Calculated properties

Ta36AuSi17C18 in P-6m2 by r2SCAN meta-GGA → shear modulus 118 GPa, Young's modulus 304 GPa
triclinic Ca3N2 (calcium nitride) in P-1, triclinic by GGA-PBEsol → shear modulus 23 GPa, Young's modulus 61 GPa
hexagonal ZnMo4Ti2GeC4 in P-6m2, hexagonal by r2SCAN meta-GGA → shear modulus 110 GPa, Young's modulus 285 GPa
trigonal TaTeSe in P-3m1, trigonal by r2SCAN+rVV10 → shear modulus 23 GPa, Young's modulus 58 GPa
orthorhombic Pt2Ni3Fe in Cmmm, orthorhombic by r2SCAN meta-GGA → shear modulus 98 GPa, Young's modulus 257 GPa
monoclinic ordered Na0.5Li0.5ScHf2S6 in Cm, monoclinic by r2SCAN meta-GGA → shear modulus 14 GPa, Young's modulus 37 GPa
hexagonal Sc12CsSe15 in P-62m, hexagonal by r2SCAN meta-GGA → shear modulus 19 GPa, Young's modulus 48 GPa
orthorhombic HfBa2Te4 in Pbam, orthorhombic by r2SCAN+rVV10 → shear modulus 19 GPa, Young's modulus 47 GPa
triclinic WNb11Ga3MnO36 in P1, triclinic by r2SCAN meta-GGA → shear modulus 51 GPa, Young's modulus 126 GPa
cubic SnIrSb in F-43m, cubic by r2SCAN meta-GGA → shear modulus 15 GPa, Young's modulus 45 GPa
tetragonal Sr3SiO5 (tristrontium silicate) in P4/ncc, tetragonal by r2SCAN meta-GGA → shear modulus 51 GPa, Young's modulus 121 GPa
orthorhombic PdRb2Cs2Te2Cl2 in Cmcm, orthorhombic by r2SCAN+rVV10 → shear modulus 11 GPa, Young's modulus 28 GPa
triclinic PbLa6O20P4 in P-1, triclinic by r2SCAN meta-GGA → shear modulus 42 GPa, Young's modulus 109 GPa
G-phase Co16Zr6Ge7 by r2SCAN meta-GGA → shear modulus 102 GPa, Young's modulus 256 GPa
hexagonal Al9Co2K in P6/mmm, hexagonal by GGA-PBEsol → shear modulus 59 GPa, Young's modulus 142 GPa
orthorhombic KBa3CN5F4 in Cmme, orthorhombic by r2SCAN+rVV10 → shear modulus 19 GPa, Young's modulus 50 GPa